Calculated properties

- trigonal Pd-Au-Ag-In compound PdAu2AgIn [P3m1]: PET-OMat-S (machine-learned potential) enthalpy of formation -0.15 eV per atom
- hexagonal cesium zinc antimonide CsZnSb [P63/mmc]: MS2 (remark: doubtful: it includes the strain energy of another functional's geometry) enthalpy of formation -0.36 eV per atom
- tetragonal calcium cobalt ruthenium germanide CaCoRuGe2 [I-4m2]: GAM enthalpy of formation -0.15 eV per atom
- monoclinic Bi4GaIn5N2 [C2]: HSE06 enthalpy of formation 0.17 eV per atom
- LiSrSb [P-6m2]: PBEsol enthalpy of formation -0.88 eV per atom
- orthorhombic Ta-Nb-Pt compound TaNb3Pt [Cmmm]: r2SCAN+D3(BJ) enthalpy of formation -0.25 eV per atom
- WMoPt2 [P4/mmm]: HSE06 enthalpy of formation -0.24 eV per atom
- orthorhombic hafnium platinum silicide HfPtSi [Pnma]: PBEsol enthalpy of formation -1.18 eV per atom
- trigonal gallium lead oxide GaPbO3 [P-31m]: LAK (remark: doubtful: it includes the strain energy of another functional's geometry) enthalpy of formation -1.50 eV per atom
- GaAlP2 [Pmm2]: PET-OMAD-S (machine-learned potential) enthalpy of formation -0.48 eV per atom
- rhombohedral tin silicide Sn3Si5 [R3m]: PBEsol enthalpy of formation 0.15 eV per atom
- rhombohedral Mg2O6SrTe [R-3]: HSE06 enthalpy of formation -2.15 eV per atom